DFT results

We ran PBE on LaNb4 (P4/nmm) (no spin) and found that its density is 7.96 g/cm3, its cohesive energy of the solid is 6.32 eV per atom and its electronic density of states at the Fermi level N(EF) is 1.56 per eV per atom.
When Pt2HfAl (P6_3/mmc) is calculated with r2SCAN, the mean atomic volume is 16.9 Å³/atom.
We ran VASP (PBE) on TiN on 1.8 nm HfO2 and 0.4 nm SiO2, cap plane with 1 Al, oxygen plane with 2 N, contact plane with 4 Hf and found that its threshold voltage (Vt) is -0.213 V, its channel charge density is 19.9 10¹²/cm² and its gate effective work function is 3.98 eV.
When TlPb2O2Br (P2_1/m) is calculated with HSE06+D3, the calculated electronic band gap is 2.25 eV.
We ran r2SCAN on Na7Lu8AuS16 (C2) and found that its net magnetization is 0.00 μB per atom.
When SrOsO5 (P21/c) is calculated with HSE06, the calculated electronic band gap is 2.59 eV.
We ran our DFT code (r²SCAN) on BAs-based alloy (BP fraction: 25%, dopant: Si, doping level: 10^17.44/cm³, growth temp.: 900 °C, anion share: 0) (remark: an upper limit) and found that its log₁₀(compensating charge density/cm⁻³) is 12.
We ran r2SCAN on LaPd2Ga3 (P6/mmm) and found that its formation enthalpy is -0.80 eV per atom.
When SiO2: α-quartz with 1 N and 2 Si added, and 1 O removed, in charge state −1, structure d25f5e is calculated with our DFT code (PBEsol), the E − E_start is -1.69 eV.
When a layer of TiN (thickness 2 nm) with Sc and Cl atoms along the Σ = 5 (210) CSL boundaries is calculated with PBE, the solution energy of copper is 1.31 eV, the Em(Cu) is 0.714 eV and the grain boundary formation energy is 0.142 J m⁻².
When ZrVGe (I4/mmm) is calculated with r²SCAN+rVV10, the formation enthalpy is -0.76 eV per atom.
When LaScSi (I4/mmm) is calculated with r2SCAN, the mean atomic volume is 25.7 Å³/atom.
We ran r2SCAN on RhSn (P213) and found that its net magnetization is 0.00 μB per atom.
When 2H-TaTe2 is calculated with r²SCAN+rVV10 (remark: the magnetic order is undecided), the net magnetization is 0.25 μB per atom.
When LiCaHf2Sn2 (P-4m2) is calculated with PBE, the formation enthalpy is -0.20 eV per atom.
We ran r2SCAN on PbBiO(PO4) (P-1) and found that its formation enthalpy is -1.93 eV per atom.
We ran RPBE on Pt on Rh(111) at 100 Pa and 160 °C (remark: counted from water less hydrogen) and found that its ΔE(O*) is 2.01 eV.
When Ba2ScInO5 (Pmc2_1) is calculated with r2SCAN, the formation enthalpy is -2.87 eV per atom.
When Sr6Sb2O11 (P1) is calculated with r2SCAN, the net magnetization is 0.00 μB per atom.
When HfO2: monoclinic HfO2 with 1 F and 2 H added, in charge state +1, structure bf7211 is calculated with our DFT code (PBEsol), the E − E_start is -0.25 eV.
We ran our DFT code (PBEsol) on GaN: the GaN(10−10) surface with 2 O and 1 H added, and 1 N removed, structure b116f8 and found that its E − E_start is -0.56 eV.
We ran HSE06 on Zn2ThGe4O12 (P4/nbm) and found that its calculated electronic band gap is 4.49 eV.
When GaAs-based alloy (GaP fraction: 10%, dopant: Zn, doping level: 10^16.7/cm³, growth temp.: 800 °C, anion share: 0.9) is calculated with VASP (PBEsol), the log₁₀ of the free-hole density nh in cm⁻³ is 16.64 and the log₁₀(compensating charge density/cm⁻³) is 15.83.
When the (110) surface plane of B2 ScMg is calculated with r2SCAN, the E_surf is 1.18 J m⁻².